{"formula": "Cu on Pd(100), at 300 K and 0.02 ML/s", "xc": "VASP (PBE)", "descent barrier [eV]": 0.515, "log10 of the islands per cm²": 13.24, "seed left bare at 1 ML [%]": 5.66, "atoms swapped into the seed [%]": 0.0}